Calculated properties

| Compound | Symmetry | Functional | Remark | Result |
|---|---|---|---|---|
| ScInAlN$_3$ | No. 156 | TASK | doubtful | harmonic average of the effective mass of holes over crystal directions 0.706 mₑ |
| MgCrO$_4$ | No. 14 | PBEsol | doubtful | harmonic average of the effective mass of holes over crystal directions 3.030 mₑ |
| CaZnHf$_2$O$_6$ | No. 44 | r²SCAN+D3(BJ)-ATM | - | harmonic average of the effective mass of holes over crystal directions 1.144 mₑ |
| YAlPAs | No. 156 | EV93 | - | harmonic average of the effective mass of holes over crystal directions 1.712 mₑ |
| ordered Cd$_{0.25}$Zn$_{0.5}$Hg$_{0.25}$Se$_{0.25}$Te$_{0.75}$ | No. 8 | N12 | - | harmonic average of the effective mass of holes over crystal directions 0.093 mₑ; Hill shear modulus 18.94 GPa; VRH Young's modulus 49.75 GPa; maximum phonon frequency at Γ (simulation cell) 183.1 cm^-1; mixing enthalpy with respect to R3m CdHg$_3$SeTe$_3$ and R3m CdZn$_3$SeTe$_3$ 5.287 meV atom⁻¹; Poisson's ratio (Voigt–Reuss–Hill average) 0.314 |
| BaMg$_2$Bi$_2$O$_8$ | No. 148 | N12 | doubtful | harmonic average of the effective mass of holes over crystal directions 1.373 mₑ |
| ScMoN3 | Ama2 | r²SCAN | - | harmonic average of the effective mass of holes over crystal directions 0.727 mₑ |
| In$_3$Al$_4$P$_3$As$_4$ | No. 160 | PBEsol | - | harmonic average of the effective mass of holes over crystal directions 0.203 mₑ; Hill shear modulus 35.40 GPa; VRH Young's modulus 90.78 GPa; C$_{11}$ 123.0 GPa; C$_{12}$ 45.49 GPa |
| CsYIn$_2$BrCl$_5$ | No. 1 | HSE06 | - | harmonic average of the effective mass of holes over crystal directions 2.288 mₑ; Hill shear modulus 2.34 GPa; VRH Young's modulus 6.30 GPa; maximum phonon frequency at Γ (simulation cell) 250.0 cm^-1; mixing enthalpy with respect to R3 CsYIn$_2$Cl$_6$ and R3 CsYIn$_2$Br$_6$ -2.191 meV atom⁻¹; Poisson's ratio (Voigt–Reuss–Hill average) 0.346 |
| Sc$_2$Se$_2$Te | No. 71 | LDA | doubtful: the gap is so narrow that the bands may be inverted | harmonic average of the effective mass of holes over crystal directions 0.199 mₑ |
| CsYIn2Br6 | R3 | r²SCAN+SOC | - | harmonic average of the effective mass of holes over crystal directions 1.026 mₑ |
| SrCuAgSnSSe$_3$ | No. 1 | r²SCAN | - | harmonic average of the effective mass of holes over crystal directions 0.747 mₑ |
| BeAg2I2Br2 | Fmm2 | r²SCAN | doubtful | harmonic average of the effective mass of holes over crystal directions 1.078 mₑ |
| BaSrCa2O4 | Cmmm | SCAN+rVV10 | - | harmonic average of the effective mass of holes over crystal directions 1.077 mₑ |
| Hg2Zn3SSe4 | R3m | r²SCAN | - | harmonic average of the effective mass of holes over crystal directions 0.170 mₑ |
| Ca$_3$MgC$_4$N$_8$ | No. 166 | r²SCAN | - | harmonic average of the effective mass of holes over crystal directions 0.923 mₑ; maximum phonon frequency at Γ (simulation cell) 2134 cm^-1; mixing enthalpy with respect to R$\bar{3}$m MgCN$_2$ and R$\bar{3}$m CaCN$_2$ 22.08 meV atom⁻¹ |
| SrCaAuBi | No. 216 | LDA | doubtful: the gap is so narrow that the bands may be inverted | harmonic average of the effective mass of holes over crystal directions 0.111 mₑ |
| ordered In$_{0.25}$Ga$_{0.5}$Al$_{0.25}$Sb | No. 82 | mTASK | - | harmonic average of the effective mass of holes over crystal directions 0.119 mₑ |
| K$_2$TlAsCl$_6$ | No. 146 | LDA | - | harmonic average of the effective mass of holes over crystal directions 0.394 mₑ |
| AgPbAlTe3 | Cm | r²SCAN+rVV10 | doubtful | harmonic average of the effective mass of holes over crystal directions 0.531 mₑ |
| K$_2$InBr$_5$ | No. 5 | r²SCAN | - | harmonic average of the effective mass of holes over crystal directions 3.144 mₑ |
| Cs$_3$LaIn$_2$S$_6$ | No. 8 | r²SCAN | doubtful | harmonic average of the effective mass of holes over crystal directions 1.723 mₑ |
| ScVO$_4$ | No. 63 | PBEsol | doubtful | harmonic average of the effective mass of holes over crystal directions 1.965 mₑ |
| Hg$_2$Zn$_4$SeTe$_5$ | No. 156 | r²SCAN | doubtful: the gap is so narrow that the bands may be inverted | harmonic average of the effective mass of holes over crystal directions 0.170 mₑ |
| LaYMo2N6 | Pm | TASK | doubtful | harmonic average of the effective mass of holes over crystal directions 0.951 mₑ |
| ZrSnPtS6 | P3m1 | r²SCAN+D3(BJ) | - | harmonic average of the effective mass of holes over crystal directions 1.395 mₑ |
| Bi3AsS3Te3 | Pm | rVV10 | doubtful: the gap is so narrow that the bands may be inverted | harmonic average of the effective mass of holes over crystal directions 0.201 mₑ |
| SrCuAgSiSSe$_3$ | No. 1 | r²SCAN | - | harmonic average of the effective mass of holes over crystal directions 0.616 mₑ |
| ordered Cs$_{0.5}$K$_{0.5}$HCl$_2$ | No. 97 | r²SCAN | doubtful | harmonic average of the effective mass of holes over crystal directions 1.461 mₑ |
| BiSbS2Te | P2/m | optB86b-vdW | doubtful | harmonic average of the effective mass of holes over crystal directions 0.508 mₑ |
| ordered ZnAl$_{1.5}$In$_{0.5}$O$_4$ | No. 166 | r²SCAN+D4 | - | harmonic average of the effective mass of holes over crystal directions 1.767 mₑ; maximum phonon frequency at Γ (simulation cell) 722.9 cm^-1; mixing enthalpy with respect to Fd$\bar{3}$m ZnAl$_2$O$_4$ and Fd$\bar{3}$m ZnIn$_2$O$_4$ 51.88 meV atom⁻¹ |
| ordered In$_{0.5}$Ga$_{0.5}$S$_{0.75}$Se$_{0.25}$ | No. 156 | PBEsol+D3(BJ) | - | harmonic average of the effective mass of holes over crystal directions 0.346 mₑ; Hill shear modulus 21.29 GPa; VRH Young's modulus 53.97 GPa; C$_{11}$ 92.28 GPa; C$_{12}$ 29.56 GPa |